protolytic elimination of HCl from WCl6 + PH3 to form W(PH2)Cl5 in the gas phase by ωB97X-D3(BJ) => W-Cl distance (reacting bond in the first reactant) 2.27 Å, W-Cl Mayer bond order (reacting bond in the first reactant) 1.17, Hirshfeld charge on the W in the first reactant 0.57 e, H-P distance (reacting bond in the second reactant) 1.42 Å, H-P Mayer bond order (reacting bond in the second reactant) 0.98
RuTi [Pm-3m], Cl_i center, 1 bar Cl2 atmosphere, in the absence of compound formation by PBEsol on rescaled r2SCAN geometries (remark: not checked against measurements) => log10 of the solubility in Cl atoms per host atom (100 °C) -69.9, log10 of the solubility in Cl atoms per host atom (400 °C) -40.9, log10 of the solubility in Cl atoms per host atom (800 °C) -27.4